Simulation summary

Sr2TaNO3 [Cmcm] (ε_biax = -2.4% in the (010) plane) was studied in DFT (PBEsol) (remark: doubtful: two programs disagree under PBEsol), where its energy relative to the unstrained cell equals 14.35 meV/atom.

Within HSE06 hybrid DFT, ZnPb2Se3 [P-3m1] is found to have a theoretical smallest direct gap of 0.698 eV, an elastic constant C11 of 66.11 GPa, an elastic constant C12 of 62.11 GPa, an elastic constant C13 of 44.05 GPa, an elastic constant C33 of 91.84 GPa and an elastic constant C44 of 20.00 GPa.

Within HSE12, BaNi2P2 [I4/mmm] (ε_biax = +3.6% in the (001) plane) (remark: without LO-TO splitting) is found to have a top optical phonon of 337 cm-1.

Sr2ScNbO6 [Fm-3m] was studied in DFT-LDA (remark: doubtful: it includes the strain energy of another functional's geometry), where its energy of formation equals -3.49 eV/atom.